r2SCAN with a full core hole predicts that the mean spectrum of 8 random O atoms in amorphous oxide with a metal composition of In:Ga:Zn = 1:3:6 (non-defective cell, melt-quench realization 2, spectrum broadened by 1 eV, photon energies calibrated using the experimental ZnO peak) (remark: such values missed their lab check; a learned potential made the glass) has an O K-edge absorption onset at a cross section of 0.25 Mb of 532.45 eV, a spectral centroid Ec of the oxygen K-edge absorption in the range 528 to 548 eV of 538.57 eV and an energy of the sole O K-edge XANES peak of 534.9 eV.

r2SCAN with a full core hole gives an O atom (neighbours Zn at 2.00 Å (which has 5 O), In at 2.04 Å (5 O), In at 2.05 Å (5 O)) in low-density amorphous structure of InGaZnO4 at 5.24 grams per cubic centimetre (non-defective cell, melt-quench realization 2, spectrum broadened by 1 eV, photon energies calibrated using the experimental ZnO peak) (remark: such values missed their lab check; a learned potential made the glass) an O K-edge absorption onset at a cross section of 0.25 Mb of 531.07 eV, a spectral centroid Ec of the oxygen K-edge absorption in the range 528 to 548 eV of 538.45 eV, an O K-edge XAS peak position (1st of 3 peaks) of 533.3 eV, an energy position of oxygen K-edge XANES peak 2 of 3 of 536.9 eV and an O K-edge photoabsorption peak location (no. 3 of 3) of 541.9 eV.

r2SCAN with a full core hole gives an O atom (neighbours Ga at 1.80 Å (which has 4 O), Ga at 1.83 Å (4 O), Ga at 2.34 Å (5 O); 2.99 Å from the defect) at an O vacancy (charge +2; the missing O was bonded to 1 Ga and 2 Zn; nearest metals Zn at 2.4 Å, Zn at 2.6 Å, Ga at 2.8 Å, Ga at 3.4 Å and Ga at 3.4 Å) in amorphous oxide with a metal composition of In:Ga:Zn = 1:3:2 (broadened by 1 eV, energy scale aligned to the experimental peak of ZnO) (remark: such values missed their lab check; a learned potential made the glass) an O K-edge absorption onset at a cross section of 0.25 Mb of 531.79 eV, a spectral centroid Ec of the oxygen K-edge absorption in the range 528 to 548 eV of 538.78 eV, an O K-edge XAS peak position (1st of 4 peaks) of 533.4 eV, an energy position of oxygen K-edge XANES peak 2 of 4 of 537.0 eV, an O K-edge photoabsorption peak location (no. 3 of 4) of 539.0 eV and an O K-edge XAS peak position (4th of 4 peaks) of 544.8 eV.

LAK with a full core hole on r2SCAN geometries gives an O atom (neighbours In at 2.07 Å (which has 5 O), In at 2.14 Å (5 O), In at 2.18 Å (5 O), In at 2.33 Å (6 O)) in amorphous In2O3 (defect-free, quenched sample 4, 1 eV broadening, energy scale calibrated to ZnO's measured peak) (remark: such values missed their lab check; a learned potential made the glass) an O K-edge absorption onset at a cross section of 0.25 Mb of 531.68 eV, a spectral centroid Ec of the oxygen K-edge absorption in the range 528 to 548 eV of 538.24 eV, an O K-edge XAS peak position (1st of 2 peaks) of 533.3 eV and an energy position of oxygen K-edge XANES peak 2 of 2 of 537.8 eV.

r2SCAN with half a core hole gives an O atom (neighbours Ga at 1.82 Å (which has 4 O), Ga at 1.84 Å (4 O), In at 2.27 Å (6 O)) in amorphous In-Ga-Zn oxide (In:Ga:Zn = 3:1:2) (defect-free, quenched sample 4, 1 eV broadening, energy scale calibrated to ZnO's measured peak) (remark: such values missed their lab check; a learned potential made the glass) an O K-edge absorption onset at a cross section of 0.25 Mb of 532.60 eV, a spectral centroid Ec of the oxygen K-edge absorption in the range 528 to 548 eV of 538.90 eV, an O K-edge XAS peak position (1st of 4 peaks) of 534.7 eV, an energy position of oxygen K-edge XANES peak 2 of 4 of 536.4 eV, an O K-edge photoabsorption peak location (no. 3 of 4) of 538.1 eV and an O K-edge XAS peak position (4th of 4 peaks) of 542.4 eV.

LAK with a full core hole on r2SCAN geometries predicts that the O atom (of those within 4 Å) whose 1s level changes most at an O vacancy (charge +2) in amorphous indium-gallium oxide (1:1 In:Ga) (remark: such values missed their lab check; a learned potential made the glass; some sites include a lasting rearrangement of the glass) has a mean O K-edge absorption onset over 16 sites (cross-section threshold 0.25 Mb, 1 eV broadening, calibrated to the measured ZnO peak) of 531.92 eV, an O K-edge onset (σ = 0.25 Mb, 1 eV broadening, calibrated to expt. ZnO peak, min. of 16 sites) of 530.93 eV, an oxygen K-edge X-ray absorption threshold, highest of 16 sites, taken where the cross section reaches 0.25 Mb with 1 eV broadening and calibration against the measured peak of ZnO of 532.55 eV, a 1σ spread in the O K-edge onset energy across 16 sites of 0.46 eV, a mean O K-edge onset energy of the 4 sites coordinated by 2 In and 1 Ga (at a cross section of 0.25 Mb, 1 eV broadening, aligned to the experimental ZnO peak) of 531.64 eV and a mean O K-edge onset energy of the 6 sites coordinated by 1 In and 2 Ga (at a cross section of 0.25 Mb, 1 eV broadening, aligned to the experimental ZnO peak) of 532.19 eV.

LAK with a full core hole on r2SCAN geometries gives an O atom (neighbours Ga at 1.88 Å (which has 4 O), In at 2.10 Å (5 O), In at 2.11 Å (4 O); 2.62 Å from the defect) at an O vacancy (charge 0; the missing O was bonded to 4 In; nearest metals In at 1.7 Å, In at 1.9 Å, In at 2.4 Å, In at 2.7 Å and In at 3.5 Å) in amorphous oxide with a metal composition of In:Ga:Zn = 4:1:1 (broadened by 1 eV, energy scale aligned to the experimental peak of ZnO) (remark: such values missed their lab check; a learned potential made the glass) an O K-edge absorption onset at a cross section of 0.25 Mb of 531.82 eV, a spectral centroid Ec of the oxygen K-edge absorption in the range 528 to 548 eV of 538.21 eV, an O K-edge XAS peak position (1st of 2 peaks) of 535.0 eV and an energy position of oxygen K-edge XANES peak 2 of 2 of 545.4 eV.

r2SCAN with half a core hole predicts that an O atom (neighbours Ga at 1.87 Å (which has 5 O), In at 2.18 Å (5 O), In at 2.25 Å (6 O), In at 2.30 Å (5 O)) in amorphous oxide with a metal composition of In:Ga:Zn = 3:1:1 (non-defective cell, melt-quench realization 3, spectrum broadened by 1 eV, photon energies calibrated using the experimental ZnO peak) (remark: such values missed their lab check; a learned potential made the glass) has an O K-edge absorption onset at a cross section of 0.25 Mb of 531.94 eV, a spectral centroid Ec of the oxygen K-edge absorption in the range 528 to 548 eV of 538.69 eV, an O K-edge XAS peak position (1st of 3 peaks) of 535.4 eV, an energy position of oxygen K-edge XANES peak 2 of 3 of 538.5 eV and an O K-edge photoabsorption peak location (no. 3 of 3) of 546.8 eV.

LAK with a full core hole on r2SCAN geometries predicts that an O atom (neighbours Zn at 1.97 Å (which has 5 O), Zn at 1.98 Å (4 O), Zn at 2.02 Å (5 O), In at 2.21 Å (6 O)) in amorphous indium-zinc oxide (1:3 In:Zn) (non-defective cell, melt-quench realization 1, spectrum broadened by 1 eV, photon energies calibrated using the experimental ZnO peak) (remark: such values missed their lab check; a learned potential made the glass) has an O K-edge absorption onset at a cross section of 0.25 Mb of 531.78 eV, a spectral centroid Ec of the oxygen K-edge absorption in the range 528 to 548 eV of 538.47 eV, an O K-edge XAS peak position (1st of 5 peaks) of 533.6 eV, an energy position of oxygen K-edge XANES peak 2 of 5 of 535.9 eV, an O K-edge photoabsorption peak location (no. 3 of 5) of 537.2 eV and an O K-edge XAS peak position (4th of 5 peaks) of 540.3 eV.

r2SCAN with a full core hole predicts that an O atom (neighbours Zn at 1.87 Å (which has 4 O), Zn at 2.01 Å (5 O), In at 2.18 Å (6 O), In at 2.18 Å (6 O)) in amorphous In-Zn oxide (In:Zn = 1:1) (defect-free, quenched sample 3, 1 eV broadening, energy scale calibrated to ZnO's measured peak) (remark: such values missed their lab check; a learned potential made the glass) has an O K-edge absorption onset at a cross section of 0.25 Mb of 532.10 eV, a spectral centroid Ec of the oxygen K-edge absorption in the range 528 to 548 eV of 538.40 eV, an O K-edge XAS peak position (1st of 2 peaks) of 533.9 eV and an energy position of oxygen K-edge XANES peak 2 of 2 of 538.3 eV.

LAK with a full core hole on r2SCAN geometries gives an O atom (neighbours Ga at 1.82 Å (which has 4 O), Zn at 2.01 Å (4 O), In at 2.08 Å (4 O); 2.77 Å from the defect) at an O vacancy (charge +2; the missing O was bonded to 1 Ga and 3 Zn; nearest metals Ga at 2.1 Å, Zn at 2.2 Å, Zn at 2.3 Å, Zn at 2.7 Å and Zn at 3.2 Å) in amorphous In-Ga-Zn oxide (In:Ga:Zn = 2:1:2) (1 eV broadening, energy scale calibrated to ZnO's measured peak) (remark: such values missed their lab check; a learned potential made the glass; includes a lasting rearrangement of the glass) an O K-edge absorption onset at a cross section of 0.25 Mb of 531.39 eV, a spectral centroid Ec of the oxygen K-edge absorption in the range 528 to 548 eV of 538.48 eV, an O K-edge XAS peak position (1st of 3 peaks) of 533.1 eV, an energy position of oxygen K-edge XANES peak 2 of 3 of 536.6 eV and an O K-edge photoabsorption peak location (no. 3 of 3) of 543.6 eV.

r2SCAN with half a core hole gives an O atom (neighbours Zn at 1.92 Å (which has 4 O), Zn at 1.97 Å (4 O), Zn at 1.98 Å (4 O), Zn at 1.99 Å (4 O)) in amorphous oxide with a metal composition of In:Ga:Zn = 1:1:4 (non-defective cell, melt-quench realization 2, spectrum broadened by 1 eV, photon energies calibrated using the experimental ZnO peak) (remark: such values missed their lab check; a learned potential made the glass) an O K-edge absorption onset at a cross section of 0.25 Mb of 532.21 eV, a spectral centroid Ec of the oxygen K-edge absorption in the range 528 to 548 eV of 538.98 eV, an O K-edge XAS peak position (1st of 3 peaks) of 536.6 eV, an energy position of oxygen K-edge XANES peak 2 of 3 of 538.7 eV and an O K-edge photoabsorption peak location (no. 3 of 3) of 542.3 eV.

r2SCAN with half a core hole predicts that an O atom (neighbours In at 2.06 Å (which has 6 O), In at 2.07 Å (5 O), Zn at 2.25 Å (5 O), In at 2.27 Å (6 O)) in amorphous In-Ga-Zn oxide (In:Ga:Zn = 5:1:6) (defect-free, quenched sample 1, 1 eV broadening, energy scale calibrated to ZnO's measured peak) (remark: such values missed their lab check; a learned potential made the glass) has an O K-edge absorption onset at a cross section of 0.25 Mb of 531.56 eV, a spectral centroid Ec of the oxygen K-edge absorption in the range 528 to 548 eV of 538.45 eV, an O K-edge XAS peak position (1st of 2 peaks) of 534.0 eV and an energy position of oxygen K-edge XANES peak 2 of 2 of 539.7 eV.

LAK with a full core hole on r2SCAN geometries predicts that an O atom (neighbours Ga at 1.86 Å (which has 4 O), Zn at 1.97 Å (4 O), Ga at 2.14 Å (5 O), In at 2.37 Å (6 O)) in amorphous oxide with a metal composition of In:Ga:Zn = 1:2:1 (non-defective cell, melt-quench realization 3, spectrum broadened by 1 eV, photon energies calibrated using the experimental ZnO peak) (remark: such values missed their lab check; a learned potential made the glass) has an O K-edge absorption onset at a cross section of 0.25 Mb of 531.98 eV, a spectral centroid Ec of the oxygen K-edge absorption in the range 528 to 548 eV of 538.58 eV, an O K-edge XAS peak position (1st of 3 peaks) of 535.6 eV, an energy position of oxygen K-edge XANES peak 2 of 3 of 540.2 eV and an O K-edge photoabsorption peak location (no. 3 of 3) of 545.8 eV.

LAK with a full core hole on r2SCAN geometries gives an O atom (neighbours In at 2.07 Å (which has 4 O), In at 2.15 Å (6 O), In at 2.20 Å (6 O); 2.83 Å from the defect) at an O vacancy (charge 0; the missing O was bonded to 2 In and 1 Ga; nearest metals Ga at 1.6 Å, In at 2.0 Å, In at 2.2 Å, Ga at 3.0 Å and In at 3.5 Å) in amorphous indium-gallium oxide (3:1 In:Ga) (broadened by 1 eV, energy scale aligned to the experimental peak of ZnO) (remark: such values missed their lab check; a learned potential made the glass) an O K-edge absorption onset at a cross section of 0.25 Mb of 531.01 eV, a spectral centroid Ec of the oxygen K-edge absorption in the range 528 to 548 eV of 538.11 eV, an O K-edge XAS peak position (1st of 3 peaks) of 532.8 eV, an energy position of oxygen K-edge XANES peak 2 of 3 of 539.6 eV and an O K-edge photoabsorption peak location (no. 3 of 3) of 543.8 eV.

r2SCAN with a full core hole predicts that an O atom (neighbours Ga at 1.88 Å (which has 5 O), In at 2.09 Å (5 O), In at 2.23 Å (6 O)) in amorphous oxide with a metal composition of In:Ga:Zn = 2:2:1 (non-defective cell, melt-quench realization 1, spectrum broadened by 1 eV, photon energies calibrated using the experimental ZnO peak) (remark: such values missed their lab check; a learned potential made the glass) has an O K-edge absorption onset at a cross section of 0.25 Mb of 531.62 eV, a spectral centroid Ec of the oxygen K-edge absorption in the range 528 to 548 eV of 538.48 eV, an O K-edge XAS peak position (1st of 2 peaks) of 534.2 eV and an energy position of oxygen K-edge XANES peak 2 of 2 of 536.2 eV.

LAK with a full core hole on r2SCAN geometries gives an O atom (neighbours Zn at 1.83 Å (which has 3 O), In at 2.06 Å (5 O), In at 2.17 Å (6 O)) in amorphous In-Ga-Zn oxide (In:Ga:Zn = 2:1:1) (defect-free, quenched sample 1, 1 eV broadening, energy scale calibrated to ZnO's measured peak) (remark: such values missed their lab check; a learned potential made the glass) an O K-edge absorption onset at a cross section of 0.25 Mb of 531.19 eV, a spectral centroid Ec of the oxygen K-edge absorption in the range 528 to 548 eV of 538.63 eV, an O K-edge XAS peak position (1st of 3 peaks) of 533.2 eV, an energy position of oxygen K-edge XANES peak 2 of 3 of 538.3 eV and an O K-edge photoabsorption peak location (no. 3 of 3) of 541.8 eV.

LAK with a full core hole on r2SCAN geometries predicts that an O atom (neighbours In at 2.13 Å (which has 6 O), In at 2.25 Å (5 O), In at 2.28 Å (6 O), In at 2.30 Å (6 O)) in amorphous oxide with a metal composition of In:Ga:Zn = 5:1:3 (non-defective cell, melt-quench realization 2, spectrum broadened by 1 eV, photon energies calibrated using the experimental ZnO peak) (remark: such values missed their lab check; a learned potential made the glass) has an O K-edge absorption onset at a cross section of 0.25 Mb of 531.11 eV, a spectral centroid Ec of the oxygen K-edge absorption in the range 528 to 548 eV of 538.37 eV, an O K-edge XAS peak position (1st of 4 peaks) of 532.9 eV, an energy position of oxygen K-edge XANES peak 2 of 4 of 537.1 eV, an O K-edge photoabsorption peak location (no. 3 of 4) of 539.3 eV and an O K-edge XAS peak position (4th of 4 peaks) of 545.2 eV.

LAK with a full core hole on r2SCAN geometries gives an O atom (neighbours Ga at 1.87 Å (which has 3 O), Ga at 1.87 Å (4 O), Ga at 1.94 Å (5 O); 2.42 Å from the defect) at an O vacancy (charge 0; the missing O was bonded to 3 Ga; nearest metals Ga at 1.3 Å, Ga at 1.7 Å, Ga at 3.0 Å, Ga at 3.2 Å and Ga at 3.3 Å) in glassy Ga2O3 (broadened by 1 eV, energy scale aligned to the experimental peak of ZnO) (remark: such values missed their lab check; a learned potential made the glass; includes a lasting rearrangement of the glass) an O K-edge absorption onset at a cross section of 0.25 Mb of 532.76 eV, a spectral centroid Ec of the oxygen K-edge absorption in the range 528 to 548 eV of 538.84 eV, an O K-edge XAS peak position (1st of 4 peaks) of 535.1 eV, an energy position of oxygen K-edge XANES peak 2 of 4 of 537.0 eV, an O K-edge photoabsorption peak location (no. 3 of 4) of 539.4 eV and an O K-edge XAS peak position (4th of 4 peaks) of 544.1 eV.